Simulation summary

With r2SCAN+rVV10, we obtain for WHf3Te8 (space group P-6m2) a density of states within about 0.4 eV of the Fermi energy of 0.264 states/eV per atom.

Calculations on ordered Ba0.5Sr0.5Au2AgZn2 (space group C2/m) with r2SCAN yield a density of states within about 0.4 eV of the Fermi energy of 0.350 states/eV per atom, a highest Γ-point phonon frequency of the simulation cell of 175.6 cm⁻¹ and a ΔE_mix vs. P-3m1 SrAu2AgZn2 and P-3m1 BaAu2AgZn2 of 4.301 meV per atom.

With LDA, we obtain for V2Ru2PtAu3 (space group Fmmm) a density of states within about 0.4 eV of the Fermi energy of 0.905 states/eV per atom, a spin polarization around the Fermi energy of 55.01 % and a maximum spin magnetic moment on a single atom of 1.224 μB.

Calculations on MgIn2Hf3Ir6 (space group Immm) with PBEsol yield a density of states within about 0.4 eV of the Fermi energy of 0.251 states/eV per atom, a G_VRH of 99.37 GPa, a polycrystalline Young's modulus (Hill) of 258.3 GPa, a highest Γ-point phonon frequency of the simulation cell of 320.1 cm⁻¹, a ΔE_mix vs. Fm-3m MgHfIr2 and Fm-3m InHfIr2 of 10.63 meV per atom and a Hill-averaged Poisson ratio of 0.300.